Calculated properties

crystal & space group & theory & D$_{calc}$ [g/cm^3] & energy relative to competing phases [meV per atom] & cohesion energy [eV atom⁻¹] & DOS at the Fermi level [per eV per atom] \\
\hline
tetragonal Pt$_4$Rh$_4$V & I4/mmm, #139 & r2SCAN & 16.08 & -38 & 5.77 & 0.76 \\